Computed values

luzonite-type InGa$_{3}$N$_{4}$, missing indium atom (V$_{In}$), in equilibrium with the host's decomposition products by r2SCAN with HSE06 band edges → E$_{form}$ (E$_{F}$ at midgap) 5.80 eV
zinc-blende InP (space group #216), indium-site ruthenium (Ru$_{In}$), growth conditions giving the lowest defect formation energy by r2SCAN+rVV10 with HSE06 band edges → E$_{form}$ (E$_{F}$ at midgap) 2.46 eV
InS (space group #160), sulfur-site arsenic (As$_{S}$), lattice site 3a (0 0 0.5), growth environment most favourable for its incorporation by r2SCAN+rVV10 with HSE06 band edges → E$_{form}$ (E$_{F}$ at midgap) 0.97 eV
Ag2GeO3 (space group P212121), N on O's site, site 4a at 0.19 0.64 0.71, in equilibrium with the phases into which the crystal would decompose by r2SCAN with HSE06 band edges → E$_{form}$ (E$_{F}$ at midgap) 4.15 eV